Computed values

initially bare W(110), then modified (added H: 4.7 per nm²), recoil ejection of WH from the surface, kick along the outward normal to the group WH as a whole with ligands that it shared with its neighbours, which has 10 W-W, 1 W-H and 2 H-W bonds to the surface and whose W lies 1.11 Å below the highest atom, 0.85 nm² cell at 0 K, one trajectory after a recoil of 11.4 eV, the departing fragment being the kicked atoms with any ligands that hung on them, less any that have broken away by r2SCAN molecular dynamics → fragment magnetic moment from atomic-sphere integration, t = 164.76 fs 4.36 Bohr magnetons, fragment magnetic moment from atomic-sphere integration, t = 217.18 fs 4.49 Bohr magnetons, fragment magnetic moment from atomic-sphere integration, t = 277.25 fs 4.53 Bohr magnetons
α-Al$_{2}$O$_{3}$(0001) slab with O exchanged for 2 Cl at a density of 5.1 per nm², starting from the clean surface, recoil ejection of AlCl from the surface, kick along the outward normal to the group fragment of 1 Al and 1 Cl as a whole with ligands that it shared with its neighbours, which has 2 Al-O, 2 Al-Cl and 1 Cl-Al bonds to the surface and whose Al lies 4.32 Å below the highest atom, 1.37 nm² cell at 0 K, one trajectory after a recoil of 9.972 eV, the departing fragment being the kicked atoms with any ligands that hung on them, less any that have broken away by r2SCAN molecular dynamics (remark: may be off, as the trajectory didn't conserve energy well) → fragment magnetic moment from atomic-sphere integration, t = 9.49 fs 0.00 Bohr magnetons, fragment magnetic moment from atomic-sphere integration, t = 21.61 fs 0.00 Bohr magnetons, fragment magnetic moment from atomic-sphere integration, t = 35.12 fs 0.00 Bohr magnetons, fragment magnetic moment from atomic-sphere integration, t = 53.47 fs 0.00 Bohr magnetons, fragment magnetic moment from atomic-sphere integration, t = 87.62 fs 0.00 Bohr magnetons, fragment magnetic moment from atomic-sphere integration, t = 124.42 fs 0.00 Bohr magnetons
Si$_{0.5}$Ge$_{0.5}$(100) with OH on each dimer's Si and H on its Ge, alternating sides along the row, recoil ejection of GeH from the surface, E$_{recoil}$ = 8.597 eV applied to GeH as a whole along the outward surface normal, 3 Ge-Si surface bonds, Ge 2.14 Å below the topmost atom, 1.22 nm² cell, 0 K, single trajectory, desorbing fragment = kicked atoms and any ligands dragged along, minus those lost by r2SCAN molecular dynamics → fragment magnetic moment from atomic-sphere integration, t = 11.8 fs 0.00 Bohr magnetons, fragment magnetic moment from atomic-sphere integration, t = 23.8 fs 0.00 Bohr magnetons, fragment magnetic moment from atomic-sphere integration, t = 37.3 fs 0.00 Bohr magnetons, fragment magnetic moment from atomic-sphere integration, t = 56.15 fs 0.00 Bohr magnetons, fragment magnetic moment from atomic-sphere integration, t = 81.43 fs 0.00 Bohr magnetons, fragment magnetic moment from atomic-sphere integration, t = 112.32 fs 0.69 Bohr magnetons
reconstructed, initially unterminated m-HfO$_{2}$(001) with 2 F substituting for each O (0.9 per nm²), recoil ejection of HfF from the surface, Hf at z$_{top}$ − 1.20 Å (z$_{top}$ = highest atom), HfF kicked as one unit along the outward normal with its shared ligands, bonded to the surface via 5 Hf-O and 1 F-Hf, A = 1.06 nm², T = 0 K, 18.98 eV recoil, single trajectory, fragment = kicked atoms + ligands that went with them − any that came off by r2SCAN molecular dynamics → fragment magnetic moment from atomic-sphere integration, t = 120.42 fs 0.00 Bohr magnetons, fragment magnetic moment from atomic-sphere integration, t = 151.15 fs 0.00 Bohr magnetons, fragment magnetic moment from atomic-sphere integration, t = 185.5 fs 0.00 Bohr magnetons, fragment magnetic moment from atomic-sphere integration, t = 226.62 fs 0.01 Bohr magnetons, fragment magnetic moment from atomic-sphere integration, t = 271.46 fs 0.02 Bohr magnetons